Q: What does DFT-r2SCAN give for cleavage fracture on (001) planes in SiO2 (space group P41212, #92) (α-cristobalite structure, cut between atomic planes 0.79 Å apart, with O outermost on both sides)?
A: The number of broken bonds per unit area is 8.1 per nm² and the longitudinal modulus along the plane normal is 50 GPa.

Q: What does DFT-r2SCAN give for cleavage fracture on (100) planes in ZrO2 (space group P42/nmc, #137) (tetragonal phase, cleaved across a 1.80 Å interplanar gap, both faces terminated by mixed Zr and O layers)?
A: The number of broken bonds per unit area is 21.2 per nm² and the longitudinal modulus along the plane normal is 375 GPa.

Q: What does DFT-r2SCAN give for cleavage fracture on (10-10) planes in AlTi2N (space group P63/mmc, #194) (MAX-phase structure, a corrugated cut whose sides interlock by 0.86 Å, with Al outermost on both sides) (remark: this cut was chosen for its relaxed work, and a flat one may break fewer bonds)?
A: The number of broken bonds per unit area is 29.6 per nm².

Task: estimate the DFT-r2SCAN result for cleavage fracture on (100) planes in PbSe (space group Fm-3m, #225) (cleavage across an interplanar gap of 3.09 Å, exposing Pb and Se atoms on each side).
Answer: number of broken bonds per unit area 10.5 per nm² and longitudinal modulus along the plane normal 128 GPa

Task: estimate the DFT-r2SCAN result for cleavage on the (100) plane of BN (space group F-43m) (cut between atomic planes 0.90 Å apart, with B outermost on one side and N on the other).
Answer: number of broken bonds per unit area 30.7 per nm² and longitudinal modulus along the plane normal 823 GPa